First-principles data

NaSbTe2 (P63mc) by DD-r2SCANH with spin-orbit coupling → excess of the least direct gap over the band gap by DD-r2SCANH 0.24 eV
monoclinic thallium carbodiimide (C2/m) by HSE06 → calculated band gap 1.94 eV
CuAuI4 (C2/c) by HSE06 → calculated band gap 0.77 eV
triclinic Cs11Ni9O20 (P1) by r²SCAN (remark: the magnetic order is undecided) → largest atomic moment 2.09 μB, magnetisation 0.05 T, lead of parallel spins over the best other order 0.0 meV per magnetic atom
orthorhombic YHfHgGa2 (Pmc2_1), no spin by r²SCAN → density 9.90 g/cm³, cohesive energy 3.83 eV/atom, states at Fermi level 0.50 per eV per atom
alpha-lithium aluminate by HSE06 → calculated least direct gap 8.53 eV
triclinic Hg7O6Cl2 (P-1) by r²SCAN → lattice energy 378.7 kJ/mol
lutetium cobaltite perovskite (Pnma) by r²SCAN → energy of formation -2.59 eV per atom
monoclinic K2Mn3SnAs4 (Cm) by r2SCAN+rVV10 → net moment 0.00 μB per atom
antiperovskite Co3AlC, no spin by r²SCAN → bulk modulus 254 GPa
cubic Mn5Co3Sb4 (P-43m) by r²SCAN → volume 16.9 Å³ per atom
tetragonal CsInSe2 (I4/mcm) by r2SCANh → net moment 0.00 μB per atom